tetragonal Rh2NiAl (space group P4/mmm), N_i[0], 32-atom cell
functional: mBEEF
D(E) averaged from about 0.4 eV below to about 0.4 eV above EF: 0.814 states/eV per atom

hexagonal HfTiAsP (space group P6_3mc)
functional: HSE06
D(E) averaged from about 0.4 eV below to about 0.4 eV above EF: 0.259 states/eV per atom

tetragonal NbWMo14 (space group P4/mmm), v_Mo[0] (site 4 of 5), 32-atom cell
functional: r2SCAN
D(E) averaged from about 0.4 eV below to about 0.4 eV above EF: 0.576 states/eV per atom

PtCu3Al3 (space group R3m), Hg substituting for Al (next to 9 Al and 3 Pt), 1 in 12
functional: PBEsol
D(E) averaged from about 0.4 eV below to about 0.4 eV above EF: 0.352 states/eV per atom

Mo2SeTe3, neutral Te vacancy (site 2 of 3) in a sheet, 36-atom cell
functional: LDA
D(E) averaged from about 0.4 eV below to about 0.4 eV above EF: 0.277 states/eV per atom

tetragonal SrCoNiP2 (space group I-4m2), P_Ni[0], 25-atom cell
functional: PBEsol
D(E) averaged from about 0.4 eV below to about 0.4 eV above EF: 0.675 states/eV per atom
net spin magnetization integrated over the cell: 0.000 Bohr magnetons
maximum site-projected spin moment: 0.000 Bohr magnetons

trigonal nickel monoaluminide (NiAl) (space group P3m1), Fe_Ni (site 2 of 3), 16.7% Fe
functional: rSCAN
D(E) averaged from about 0.4 eV below to about 0.4 eV above EF: 0.572 states/eV per atom
DOS spin polarization near EF: -18.27 %
net spin magnetization integrated over the cell: 3.035 Bohr magnetons
maximum site-projected spin moment: 2.798 Bohr magnetons

trigonal BaGaP2O8 (space group P-3)
functional: r²SCAN+SOC
D(E) averaged from about 0.4 eV below to about 0.4 eV above EF: 0.649 states/eV per atom

cubic Cu5Sn (space group F-43m), Zn_Sn, 1 in 4
functional: LAK
D(E) averaged from about 0.4 eV below to about 0.4 eV above EF: 0.368 states/eV per atom

Fe10SnPb (space group C2/m)
functional: PBEsol
D(E) averaged from about 0.4 eV below to about 0.4 eV above EF: 0.889 states/eV per atom
DOS spin polarization near EF: -8.12 %
maximum site-projected spin moment: 2.486 Bohr magnetons
mixing energy relative to Fe5Sn and Fe5Pb in the Cmmm structure: 3.040 meV per atom

AgGa3Al (space group P63mc)
functional: TM
remark: doubtful
D(E) averaged from about 0.4 eV below to about 0.4 eV above EF: 0.334 states/eV per atom

cubic perovskite BaNbO3 (space group Pm-3m)
functional: r2SCAN
D(E) averaged from about 0.4 eV below to about 0.4 eV above EF: 0.255 states/eV per atom

Ti3Ru2 (space group P4/mmm), neutral Ti-on-Ru antisite (site 2 of 2), 40-atom cell
functional: r2SCAN
D(E) averaged from about 0.4 eV below to about 0.4 eV above EF: 0.648 states/eV per atom

CuAl3 (space group P-3m1), In substituting for Al (site 5 of 7), 8.33% In
functional: HSE12s
D(E) averaged from about 0.4 eV below to about 0.4 eV above EF: 0.298 states/eV per atom

HfRuCoAl (space group F-43m)
functional: MS-PBEl
D(E) averaged from about 0.4 eV below to about 0.4 eV above EF: 0.138 states/eV per atom

SrNiSiN (space group P4/nmm), O substituting for N, 1 in 8
functional: GAM
D(E) averaged from about 0.4 eV below to about 0.4 eV above EF: 0.368 states/eV per atom